First-principles data

| compound | symmetry | system | method | remark | result |
|---|---|---|---|---|---|
| Hf(NH2)I4 on Hf/N-terminated HfN(100) | - | - | r²SCAN+rVV10//rev-vdW-DF2 | the same calculation in rev-vdW-DF2 missed its lab check; the program warned about an electronic state | formation energy w.r.t. Hf(s) + HI(g) + NH3(g) + H2(g) -12.02 eV |
| AlCl3 adsorption complex on clean Ti(0001) | - | non-dissociative adsorption, θ = 0.84 nm⁻² | r²SCAN+rVV10 | may include a change of the slab's magnetic state; the slab's magnetism is unchecked; the slab's magnetism is probably much exaggerated; at best metastable, as a reacted form is lower in r2SCAN+rVV10 | d_min(Al_ads-Ti_surf) 2.48 Å; d_min(Cl_ads-Ti_surf) 2.50 Å; largest Al-Cl bond length change, adsorbed minus free molecule 0.244 Å |
| calcium- and titanium-codoped wurtzite AlN, with 25% and 25% of cation sites occupied, respectively | - | unstressed, disorder represented by a single Al24Ca12Ti12N48 quasirandom cell | r²SCAN+rVV10 | - | Bader charge of Al (average) 2.49 e; Bader charge of Ca (average) 1.45 e; Bader charge of Ti (average) 2.00 e; Bader charge of N (average) -2.10 e |
| gas-phase reaction NbF5 + SiH4 → NbHF4 + SiH3F | - | - | r²SCAN-D4//PBE0-D3(BJ) | not checked against measurements | molar enthalpy of reaction, Δ_rH_m, at 298 K 54.5 kJ mol⁻¹ |
| bare Co(0001) | - | ordered monolayer of the carboxylic acid C5H10O2 (R-COOH → RCOO* + ½ H2, R = butyl), 4.76 molecules per nm², 1 per cell | optB88-vdW on rev-vdW-DF2 geometries | this kind of calculation missed its lab check; such changes were mostly too negative; noisy by about 0.05 eV | work-function modification Δϕ due to the coating -1.58 eV |
| AlAs (aluminium arsenide) | - | P at the As position, charge-neutral | HSE06 (partly with r²SCAN force constants) + T-matrix and Boltzmann transport | the same calculation in r2SCAN missed its lab check | phononic thermal conductivity at 300 K with 1 × 10¹⁷ defects per cubic centimeter 100 W m⁻¹ K⁻¹; lattice thermal conductivity at 300 K for a defect concentration of 1 × 10¹⁸ cm⁻³ 99.2 W m⁻¹ K⁻¹; 300 K lattice thermal conductivity at a defect density of 1E19 cm-3 92.3 W m⁻¹ K⁻¹; lattice contribution to the thermal conductivity at 300 K with 1 × 10²⁰ defects per cm³ 64.2 W m⁻¹ K⁻¹; phonon thermal conductivity at 300 K and a defect density of 1 × 10²¹ cm⁻³ 28.0 W m⁻¹ K⁻¹ |
| α-cristobalite SiO2(101) with 4.9 Si-H per nm² | - | aniline adsorbed, 1.63 nm² cell, gas at 10 Pa | transition-state theory on r²SCAN+rVV10 | not checked against measurements | lg θeq for molecular adsorption at 250 °C, with no reactions considered -8.9 |
| InGaZnO4 (amorphous) | - | Ga atom (bonded to 4 O; 3.96 Å from the defect) at interstitial H (charge -1; as a hydroxyl; nearest metals Zn at 2.5 Å, Ga at 2.7 Å, Zn at 2.7 Å, In at 2.8 Å and Zn at 2.8 Å) | DFT (r2SCAN) | not checked against measurements; a learned potential made the glass; metals trap two of the electrons, and in HSE06 such forms are almost never as stable as charge +1; includes a lasting rearrangement of the glass; without the cell's charged background, about 0.2 eV higher per unit of positive charge; with the core hole its sign may differ | Ga 1s binding energy shift in the initial-state approximation, relative to the Ga mean in the pristine film 0.01 eV; initial-state Ga 1s core-level binding energy shift relative to the same atom in the defect-free structure 0.27 eV |
| SiH2Cl2 on the 2×1 reconstructed Si(100) surface terminated by one Cl per dimer atom | - | non-dissociative adsorption, θ = 0.85 nm⁻² | ωB97M-V//r²SCAN+rVV10 | not checked against measurements | binding energy to the surface (negative if bound) -0.28 eV |
| reactant complex of the gas-phase protolysis MoH2Cp2 + HCl → MoH2CpCl + CpH | - | multiplicity: singlet | ωB97M-V//ωB97X-D3(BJ) | not checked against measurements | enthalpy relative to the separated reactants at 298 K -32.3 kJ mol⁻¹ |
| Y_Al substitutional defect at the 180° DW on (21-30) in wz-AlN | - | IDB* with kinks every 2½ cells, wall stepping by motion of these kinks, +2% biaxial strain perpendicular to the polar axis, charge state 0, one defect per 82 Å² of wall area | HSE06 on r²SCAN+rVV10 geometries | not checked against measurements | defect binding energy at the domain wall, where positive values favour binding 0.153 eV; unsigned energy difference of the defect between the two domains 0.000 eV |
| Ir (iridium) | Fm-3m | Be substituting for Ir at an intrinsic stacking fault (ISF) on (111) | DFT (r2SCAN) | - | QTAIM charge of Be in the site adjacent to the fault plane 1.63 e; nearest-neighbour distance of Be at the site closest to the fault plane 2.658 Å; Q_Bader(Be), far from the fault 1.63 e; nearest-neighbor distance of Be far from the fault 2.679 Å; V_rel (far from the fault) -3.7 Å3 |
| amorphous mixed oxide of indium, gallium and zinc in the atomic proportions 1:3:2 | - | H atom (neighbours Zn at 1.65 Å (which has 3 O), In at 2.16 Å (4 O); nearest O at 2.81 and 2.87 Å) at an O vacancy holding one H (charge 0; as H on metal; the missing O was bonded to 1 In, 1 Ga and 1 Zn; nearest metals Zn at 1.9 Å, In at 2.2 Å, Ga at 2.9 Å, Zn at 3.3 Å and Zn at 3.7 Å) | LAK on r²SCAN geometries | not checked against measurements; a learned potential made the glass; this form is never the stable one in HSE06 | ¹H isotropic hyperfine parameter a 91 MHz; principal value of A(¹H) with the smallest magnitude 88.0 MHz; ¹H hyperfine interaction along the principal axis of second-strongest coupling 89.0 MHz; principal hyperfine parameter Aii of ¹H (largest in magnitude) 98.0 MHz |
| gas-phase dissociation SiF3(OMe) → SiF3 + OCH3 | - | - | B2GP-PLYP-D3(BJ)//ωB97X-D3(BJ) | not checked against measurements | bond strength (BDE, 0 K) 5.37 eV |
| the reaction WCp2* → W(Cp)* + (Cp)* on W(110) | - | - | harmonic transition-state theory on RPBE//rev-vdW-DF2 | - | log10 of the forward rate constant in s⁻¹ at 200 °C 5.4; log10 of the forward rate constant in s⁻¹ at 300 °C 6.8; log10 of the forward rate constant in s⁻¹ at 400 °C 7.8; log10 kb (s⁻¹ per site, unit coverages) at 300 °C 4.1 |
| Ge (germanium) | - | Pt interstitial defect | r²SCAN with HSE06 band edges | a lower state may be missing; a further charge may be stable; this method missed its lab check | single stable charge state of the dopant 0.00 e |
| amorphous mixed oxide of indium, gallium and zinc in the atomic proportions 2:1:1 | - | O atom (bonded to 2 In and 1 Ga; 2.83 Å from the defect) at an O vacancy holding one H (charge -1; as H on metal; the missing O was bonded to 1 In and 2 Ga; nearest metals Ga at 1.9 Å, In at 2.0 Å, Ga at 2.7 Å, Zn at 3.1 Å and Zn at 3.3 Å) | LAK on r²SCAN geometries | such values missed their lab check; a learned potential made the glass; it may ionize in a larger cell; metals trap two of the electrons, and in HSE06 such forms are almost never as stable as charge +1 | nuclear quadrupole coupling constant C_Q of ¹⁷O 5.42 MHz |
| CH3NH2(ads) → CH3(ads) + NH2(ads) on CoSi2(111) with Si termination | - | - | rev-vdW-DF2 | this method missed its lab check | activation barrier relative to the adsorbed reactant 1.93 eV; ETS − E(gas-phase reactant) 0.77 eV |
| reaction 5/2 Mo(s) + CO(g) → Mo2C(s) + 1/2 MoO2(s) | - | - | r²SCAN+rVV10//rev-vdW-DF2 | not checked against measurements | reaction energy without zero-point or thermal corrections -3.11 eV; ΔG_rxn (200 °C, each gas at 1 bar) -2.20 eV; ΔG_rxn (300 °C, each gas at 1 bar) -2.02 eV; ΔG_rxn (400 °C, each gas at 1 bar) -1.84 eV |
| gaseous PdO(OH) | - | name: hydroxooxopalladium | ωB97M-V//ωB97X-D3(BJ) | - | E(anion, optimized) − E(anion, neutral geometry) -0.08 eV |
| bare Ru(0001) | - | tetrakis(dimethylamido)hafnium adsorbed on a full inhibitor layer of CF3COOH (bound by CF3COOH → C2O2F3* + ½ H2; 6.3 per nm²), 1.57 nm² cell | transition-state theory on r²SCAN+rVV10 | not checked against measurements; the adsorbed precursor is ionized, so this holds only at about one per cell; with estimated vibrations | Ea(molecular desorption, 250 °C) in the Arrhenius rate law 0.84 eV; log10 of the desorption prefactor of the molecularly adsorbed species in s⁻¹ at 250 °C 19.1; log10[k_des,mol (s⁻¹)] at 150 °C 9.1; log10[k_des,mol (s⁻¹)] at 250 °C 11.0; log10[k_des,mol (s⁻¹)] at 350 °C 12.3 |
| a-HfO2/a-SiO2 stack | - | O atom (bonded to 1 Si at 1.62 Å and 2 Hf at 2.18 to 2.21 Å; 0.6 Å into the amorphous SiO2 from the interface) in a stack | hybrid DFT (HSE06) | one small model of the interface | ground-state IAO charge of O -0.85 e |
| gas-phase ion-pair formation e⁻ + Hdmamp → CH3C(CH2)(CH3)OH⁺ (rearranged) + NMe2⁻ + e⁻ | - | parent molecule: 1-dimethylamino-2-methyl-2-propanol | B2GP-PLYP-D3(BJ)//ωB97X-D3(BJ) | not checked against measurements | thermochemical onset at 0 K 8.66 eV |
| (10-14) MgCl2 | - | reaction Mg* + 2 Cl* + iPrOH(g) → Mg vacancy + MgCl(OiPr)(g) + HCl(g) at a top Mg atom (originally bonded to 5 Cl), 1.56 nm² slab cell | ωB97M-V//r²SCAN+rVV10 | r2SCAN+rVV10 missed its lab check on which materials etch | total reaction energy per atom removed 4.23 eV |
| bare TiN(100) | - | reaction RuCp2 → C10H9Ru* + H* (by C-H scission, with the H going to the surface's N; RuCp2 = bis(cyclopentadienyl)ruthenium) at a full inhibitor layer of butanal (bound by butanal → C4H7O* + ½ H2; 5.6 per nm²), less one molecule per cell,, 1.78 nm² cell | optB88-vdW//r²SCAN+rVV10 | not checked against measurements; a spectator ligand has slipped on or left its metal | final-state energy with products adsorbed, relative to reactants at infinite separation 2.61 eV |
| gaseous PdH2⁺ | - | doublet, rearranged, cation of: palladium dihydride | ωB97X-D3(BJ) | - | zero point energy (ZPE) 0.388 eV |
| gaseous TiCl3(OSiH3) | - | name: trichloro(siloxo)titanium | ωB97M-V//ωB97X-D3(BJ) | the ion is at best metastable | cation energy change on optimisation from the neutral molecule's geometry -0.63 eV |
| ZrN (zirconium(III) nitride) | Fm-3m | Na at the Zr position, rich limits from the elemental reference phases or the onset of spontaneous vacancy formation, neglecting secondary compound phases | PBEsol on r²SCAN geometries | not checked against measurements | solution energy of Na under Zr-rich conditions, relative to bulk Na 2.12 eV; solution energy of Na under N-rich conditions, relative to bulk Na -0.85 eV |
| α-Al2O3 | R-3c | Si on Al's site next to a vacancy of Al, charge +1, spin 3/2, about C3 symmetry, nucleus: O with 3 Al at 1.87 to 1.94 Å, with the most spin, mean of 3 alike | hybrid DFT (HSE06) | the ground state is unsure | local p-channel spin population (PAW-sphere projection) 0.642 electrons |
| the Mo vacancy on bcc Mo(211) | - | in a larger cell of 165 sites, ideal cut | DFT (PBEsol) | the same calculation in r2SCAN missed its lab check on pure metals' adatoms | Em (∥ [-111]) 1.08 eV; hopping barrier across [-111] 1.91 eV |
| gas-phase dissociation WO2H(OiPr)⁻ → WO2H + OiPr⁻ | - | - | ωB97M-V//ωB97X-D3(BJ) | not checked against measurements | dissociation energy (T = 0 K) 4.64 eV |
| In interstitial in a-Al3O3N | - | defect charge +2, energetically preferred site of each cell, arithmetic mean over cells | DFT (r2SCAN) | this method missed its lab check; a learned potential made the glass | minimum interatomic distance to In 2.15 Å |